DFT results

PET-OMAD-S (machine-learned potential) predicts that BCNb [P-6m2] has an arithmetic mean of the Voigt and Reuss shear moduli of 169.6 GPa, a VRH Young's modulus of 425.2 GPa, an ω_max(Γ) of the simulation cell of 898.6 cm⁻¹, an isotropic Poisson ratio (VRH) of 0.254, a polycrystalline longitudinal sound velocity of 8.534 km/s and a speed of sound (shear waves, polycrystal) of 4.902 km/s.
SevenNet-l3i5+D3(BJ) (machine-learned potential) predicts that MgZn5STe3Se2 [Pm] has an arithmetic mean of the Voigt and Reuss shear moduli of 17.74 GPa, a VRH Young's modulus of 48.18 GPa, an ω_max(Γ) of the simulation cell of 326.5 cm⁻¹, an energy relative to the composition-weighted average of MgZn5SSe5 and MgZn5STe5 in their Pm forms of 15.54 meV/atom, an isotropic Poisson ratio (VRH) of 0.358 and a polycrystalline longitudinal sound velocity of 3.992 km/s.
PET-OMat-S (machine-learned potential) gives zirconium vanadium telluride (Zr2VTe4) [C2/m] an arithmetic mean of the Voigt and Reuss shear moduli of 31.54 GPa, a VRH Young's modulus of 79.69 GPa, an isotropic Poisson ratio (VRH) of 0.263, a polycrystalline longitudinal sound velocity of 3.811 km/s, a speed of sound (shear waves, polycrystal) of 2.160 km/s and a θ_D from elastic constants of 241.1 K.
PET-OMAD-S (machine-learned potential) predicts that Pb3ZnSTe3 [Amm2] has an arithmetic mean of the Voigt and Reuss shear moduli of 16.62 GPa, a VRH Young's modulus of 42.85 GPa, an isotropic Poisson ratio (VRH) of 0.289, a polycrystalline longitudinal sound velocity of 2.755 km/s, a speed of sound (shear waves, polycrystal) of 1.500 km/s and a θ_D from elastic constants of 158.6 K.
PET-OMAD-S (machine-learned potential) predicts that the Pt-Cu-Al compound Pt2Cu3Al2 [R3m] has an arithmetic mean of the Voigt and Reuss shear moduli of 62.37 GPa, a VRH Young's modulus of 165.6 GPa, an elastic stiffness c11 of 246.1 GPa, an elastic stiffness c12 of 124.6 GPa, an elastic stiffness c13 of 98.43 GPa and an elastic stiffness c33 of 306.6 GPa.
PET-OMAD-S (machine-learned potential) predicts that Hf2CuAuZn8 [Immm] has an arithmetic mean of the Voigt and Reuss shear moduli of 34.93 GPa, a VRH Young's modulus of 95.18 GPa, an ω_max(Γ) of the simulation cell of 241.8 cm⁻¹, an energy relative to the composition-weighted average of HfAuZn4 and HfCuZn4 in their P6/mmm forms of 2.741 meV/atom, an isotropic Poisson ratio (VRH) of 0.362 and a polycrystalline longitudinal sound velocity of 3.925 km/s.
PET-OMAD-S+D3(BJ) (machine-learned potential) gives Ba2Bi2Ge [C2/m] an arithmetic mean of the Voigt and Reuss shear moduli of 15.08 GPa, a VRH Young's modulus of 39.26 GPa, an isotropic Poisson ratio (VRH) of 0.301, a polycrystalline longitudinal sound velocity of 2.659 km/s, a speed of sound (shear waves, polycrystal) of 1.418 km/s and a θ_D from elastic constants of 145.8 K.
SevenNet-l3i5 (machine-learned potential) predicts that Al3GaGe4O14 [P1] has an arithmetic mean of the Voigt and Reuss shear moduli of 56.40 GPa, a VRH Young's modulus of 143.2 GPa, an ω_max(Γ) of the simulation cell of 928.8 cm⁻¹, an energy relative to the composition-weighted average of Al2Ge2O7 and Ga2Ge2O7 in their C2/c forms of 1.451 meV/atom, an isotropic Poisson ratio (VRH) of 0.270 and a polycrystalline longitudinal sound velocity of 6.557 km/s.
GFN1-xTB (tight binding) gives C8Si7Sn [Pmm2] an arithmetic mean of the Voigt and Reuss shear moduli of 127.0 GPa, a VRH Young's modulus of 314.1 GPa, an isotropic Poisson ratio (VRH) of 0.236 and a Vickers hardness (empirical model) of 19.18 GPa.
DFT-PBEsol gives HfV2O6 [C2/m] an arithmetic mean of the Voigt and Reuss shear moduli of 37.24 GPa, a VRH Young's modulus of 100.5 GPa, a largest local magnetic moment (spin contribution) of 0.760 μ_B, an isotropic Poisson ratio (VRH) of 0.350, a polycrystalline longitudinal sound velocity of 5.635 km/s and a speed of sound (shear waves, polycrystal) of 2.709 km/s.
DFT-r2SCAN gives iron silicide (Fe11Si) [Cmmm] (remark: doubtful) an arithmetic mean of the Voigt and Reuss shear moduli of 61.68 GPa, a VRH Young's modulus of 165.3 GPa, an isotropic Poisson ratio (VRH) of 0.340, a polycrystalline longitudinal sound velocity of 5.756 km/s, a speed of sound (shear waves, polycrystal) of 2.832 km/s and a θ_D from elastic constants of 418.7 K.
PET-OMat-S (machine-learned potential) gives the Cr-Pt compound CrPt5 [Cm] an arithmetic mean of the Voigt and Reuss shear moduli of 60.39 GPa, a VRH Young's modulus of 164.5 GPa, an ω_max(Γ) of the simulation cell of 210.5 cm⁻¹, an isotropic Poisson ratio (VRH) of 0.362, a polycrystalline longitudinal sound velocity of 3.866 km/s and a speed of sound (shear waves, polycrystal) of 1.798 km/s.
PET-OMat-S (machine-learned potential) gives ZrMo3C2N2 [C2/m] an arithmetic mean of the Voigt and Reuss shear moduli of 154.2 GPa, a VRH Young's modulus of 390.8 GPa, an isotropic Poisson ratio (VRH) of 0.268, a polycrystalline longitudinal sound velocity of 7.721 km/s, a speed of sound (shear waves, polycrystal) of 4.350 km/s and a θ_D from elastic constants of 648.1 K.
MACE-MPA-0 (machine-learned potential) predicts that the La-Y-Cu compound LaY2Cu [P4/mmm] has an arithmetic mean of the Voigt and Reuss shear moduli of 26.59 GPa, a VRH Young's modulus of 66.95 GPa, an elastic stiffness c11 of 87.96 GPa, an elastic stiffness c12 of 27.72 GPa, an elastic stiffness c13 of 29.65 GPa and an elastic stiffness c33 of 68.98 GPa.
DFT-PBEsol gives CdHg4SSe4 [Imm2] an arithmetic mean of the Voigt and Reuss shear moduli of 14.49 GPa, a VRH Young's modulus of 39.85 GPa, an isotropic Poisson ratio (VRH) of 0.375, a polycrystalline longitudinal sound velocity of 3.109 km/s, a speed of sound (shear waves, polycrystal) of 1.391 km/s and a θ_D from elastic constants of 153.9 K.
PET-OMAD-S (machine-learned potential) gives S2Se2Ti5 [C2/m] an arithmetic mean of the Voigt and Reuss shear moduli of 42.71 GPa, a VRH Young's modulus of 106.5 GPa, an ω_max(Γ) of the simulation cell of 385.3 cm⁻¹, an energy relative to the composition-weighted average of Ti5Se4 and Ti5S4 in their I4/m forms of -3.507 meV/atom, an isotropic Poisson ratio (VRH) of 0.246 and a polycrystalline longitudinal sound velocity of 4.986 km/s.
SevenNet-l3i5 (machine-learned potential) predicts that the Mg-Co-Ga compound MgCoGa2 [P2_1/c] has an arithmetic mean of the Voigt and Reuss shear moduli of 27.86 GPa, a VRH Young's modulus of 75.91 GPa, an isotropic Poisson ratio (VRH) of 0.362, a polycrystalline longitudinal sound velocity of 4.632 km/s, a speed of sound (shear waves, polycrystal) of 2.152 km/s and a θ_D from elastic constants of 290.2 K.
optB88-vdW gives rubidium strontium antimonide (RbSrSb) [P4/nmm] an arithmetic mean of the Voigt and Reuss shear moduli of 7.29 GPa, a VRH Young's modulus of 19.07 GPa, an elastic stiffness c11 of 30.82 GPa, an elastic stiffness c12 of 4.68 GPa, an elastic stiffness c13 of 12.67 GPa and an elastic stiffness c33 of 28.17 GPa.
SevenNet-l3i5 (machine-learned potential) gives Y6In2NO [Fm-3m] an arithmetic mean of the Voigt and Reuss shear moduli of 35.38 GPa, a VRH Young's modulus of 93.12 GPa, an elastic stiffness c11 of 126.5 GPa, an elastic stiffness c12 of 63.23 GPa, an elastic stiffness c44 of 38.11 GPa and an isotropic Poisson ratio (VRH) of 0.316.
MACE-MPA-0 (machine-learned potential) predicts that MgPdO3 [R-3] has an arithmetic mean of the Voigt and Reuss shear moduli of 60.61 GPa, a VRH Young's modulus of 159.7 GPa, an elastic stiffness c11 of 240.9 GPa, an elastic stiffness c12 of 112.3 GPa, an elastic stiffness c13 of 104.3 GPa and an elastic stiffness c33 of 197.5 GPa.
PET-OMat-S (machine-learned potential) gives the Ti-Co-Pt-Al compound Ti3Co3Pt2Al2 [C2/m] an arithmetic mean of the Voigt and Reuss shear moduli of 59.71 GPa, a VRH Young's modulus of 159.6 GPa, an isotropic Poisson ratio (VRH) of 0.336, a polycrystalline longitudinal sound velocity of 5.154 km/s, a speed of sound (shear waves, polycrystal) of 2.559 km/s and a θ_D from elastic constants of 355.4 K.
PET-OMAD-S (machine-learned potential) predicts that the Sc-Ir-Ga compound Sc5Ir4Ga [P4/mmm] (remark: doubtful: the cell is unstable against strain in DFT) has an arithmetic mean of the Voigt and Reuss shear moduli of 47.97 GPa, a VRH Young's modulus of 128.9 GPa, an elastic stiffness c11 of 167.5 GPa, an elastic stiffness c12 of 134.6 GPa, an elastic stiffness c13 of 119.3 GPa and an elastic stiffness c33 of 159.5 GPa.
PET-MAD-S 1.6 (machine-learned potential) gives PoSr [Fm-3m] an arithmetic mean of the Voigt and Reuss shear moduli of 20.14 GPa, a VRH Young's modulus of 50.30 GPa, an elastic stiffness c11 of 75.21 GPa, an elastic stiffness c12 of 12.45 GPa, an elastic stiffness c44 of 14.85 GPa and an isotropic Poisson ratio (VRH) of 0.249.
PET-MAD-S 1.6 (machine-learned potential) gives HfTiAsP [P-3m1] an arithmetic mean of the Voigt and Reuss shear moduli of 82.44 GPa, a VRH Young's modulus of 203.9 GPa, an elastic stiffness c11 of 211.3 GPa, an elastic stiffness c12 of 73.78 GPa, an elastic stiffness c13 of 95.61 GPa and an elastic stiffness c33 of 211.4 GPa.